- pristine molybdenum (110) substrate, C atom (bonded to 3 H and C) of intact adsorbed BuNH2, coverage 0.89 × 10¹⁴ cm⁻²: r²SCAN on r²SCAN+rVV10 geometries ground-state q$_{Bader}$(C) 0.06 e
- 4H-SiC, $\mathrm{Vac_{C}}$–$\mathrm{H_{i}}$ complex, 4H polytype, charge -1, on the C site with 4 Si at 1.89 Å, atom: C with 4 Si at 1.85 to 1.90 Å, 2.6 Å from the defect: r2SCAN (remark: the vacancy's electrons may be shared out unevenly) C Bader charge q (ground state) -2.74 e, Bader charge difference Δq of C (defective minus pristine crystal) -0.01 e
- pristine ruthenium (0001) substrate, C atom (in C6H14N; bonded to 3 H and C; one of 4 alike) of the adsorbed product of the step SiH3(NiPr2) → SiH3* + NiPr2*, coverage 0.99 × 10¹⁴ cm⁻²: r²SCAN on r²SCAN+rVV10 geometries (remark: the product may have lower forms) ground-state q$_{Bader}$(C) 0.02 e, spread of the C 1s initial-state shifts across like atoms (highest minus lowest) 0.15 eV
- a-SiO$_{2}$ (4.1 Si-CH$_{3}$/nm²), C atom (in a molecule with no bond to the surface; bonded to 2 C and 2 Co) of intact adsorbed dicobalt hexacarbonyl tert-butylacetylene, coverage 0.69 × 10¹⁴ cm⁻²: r²SCAN on r²SCAN+rVV10 geometries (remark: one small patch, and a learned potential made the glass) ground-state q$_{Bader}$(C) -0.31 e, final-state Bader charge of C, including the core-hole charge -1.19 e, number of electrons gained by the adsorbate on core-hole formation from Bader analysis, which overestimates the charge transfer 0.04
- hydroxylated m-HfO$_{2}$($\bar{1}$11) slab with 2.3 singly coordinated and 2.3 bridge-bonded OH groups per nm² of surface, C atom (in C5H13O2Si; bonded to 3 H and C) of the adsorbed product of the step O-H* + Si(nPr)(OMe)3 → O-Si(nPr)(OMe)2* + MeOH, coverage 0.76 × 10¹⁴ cm⁻²: r²SCAN on r²SCAN+rVV10 geometries (remark: the product may have lower forms) ground-state q$_{Bader}$(C) 0.04 e, final-state Bader charge of C, including the core-hole charge -1.09 e, number of electrons gained by the adsorbate on core-hole formation from Bader analysis, which overestimates the charge transfer 0.10
- fully H-covered Si(110) (one terminal H per top Si), C atom (in CHF2; bonded to H and 2 F, and to Si of the surface) of reacted CF2 (turned into CHF2 (with H from the slab, on Si)), coverage 0.80 × 10¹⁴ cm⁻²: r²SCAN on r²SCAN+rVV10 geometries (remark: other products may be lower) ground-state q$_{Bader}$(C) 0.55 e, final-state Bader charge of C, including the core-hole charge -0.01 e, number of electrons gained by the adsorbate on core-hole formation from Bader analysis, which overestimates the charge transfer 0.33
- clean (0001) face of Al$_{2}$O$_{3}$ in the alpha phase, C atom (in C2F3O2; bonded to 3 F and C) of reacted CF3COOH (split into C2F3O2 (on Al) and H (on O)), coverage 0.73 × 10¹⁴ cm⁻²: r²SCAN on r²SCAN+rVV10 geometries (remark: other products may be lower; less sure, as electrons probably drifted into a level that the hole pulls down) final-state Bader charge of C, including the core-hole charge 0.92 e, number of electrons gained by the adsorbate on core-hole formation from Bader analysis, which overestimates the charge transfer 0.19
- amorphous Si3N4 with 4.3 NH2 and 4.3 NH per nm², C atom (bonded to H and 2 C; one of 3 alike) of intact adsorbed pyridine, coverage 0.86 per nm²: r²SCAN on r²SCAN+rVV10 geometries (remark: one small patch, and a learned potential made the glass; the surface is metastable, as it has a lower form; less sure, as electrons probably drifted into a level that the hole pulls down) final-state Bader charge of C, including the core-hole charge -1.23 e, number of electrons gained by the adsorbate on core-hole formation from Bader analysis, which overestimates the charge transfer 0.29
- a-InGaZnO$_{4}$ (6.9 OH/nm²), C atom (bonded to H and 2 C; one of 5 alike) of intact adsorbed aniline, coverage 0.86 × 10¹⁴ cm⁻²: r²SCAN on r²SCAN+rVV10 geometries (remark: one small patch, and a learned potential made the glass; the surface is metastable, as it has a lower form) ground-state q$_{Bader}$(C) -0.01 e, final-state Bader charge of C, including the core-hole charge -1.25 e, number of electrons gained by the adsorbate on core-hole formation from Bader analysis, which overestimates the charge transfer 0.13, spread of the C 1s initial-state shifts across like atoms (highest minus lowest) 0.18 eV
- pristine copper (111) substrate, C atom (bonded to 2 O and C) of intact adsorbed tBuCOOH, coverage 1.14 × 10¹⁴ cm⁻²: r²SCAN on r²SCAN+rVV10 geometries ground-state q$_{Bader}$(C) 1.55 e, final-state Bader charge of C, including the core-hole charge 0.37 e, number of electrons gained by the adsorbate on core-hole formation from Bader analysis, which overestimates the charge transfer 0.91
- (111) surface of TiN with a full oxygen overlayer where the next nitrogen layer would lie and hydrogen on every third oxygen atom, C atom (in C4H8O; bonded to 2 H and 2 C; one of 2 alike) of reacted butanal (turned into C4H9O2 (with OH from the slab, on Ti)), coverage 1.08 × 10¹⁴ cm⁻²: r²SCAN on r²SCAN+rVV10 geometries (remark: an idealized termination; other products may be lower; the hole is probably overscreened in this small cell) final-state Bader charge of C, including the core-hole charge -1.06 e, number of electrons gained by the adsorbate on core-hole formation from Bader analysis, which overestimates the charge transfer 0.21
- InP (F$\bar{4}$3m), C_P at the (111) intrinsic stacking fault, charge state -1: r²SCAN (VASP) net atomic charge of C from Bader analysis, site nearest the fault plane -1.2 e, distance from C on the site closest to the fault plane to its nearest In neighbor 2.244 angstrom, off-center displacement of C at the site closest to the fault plane 0.00 angstrom, Bader charge of C far from the fault -1.2 e, minimum C–In distance far from the fault plane 2.243 angstrom, off-center displacement of C far from the fault 0.00 angstrom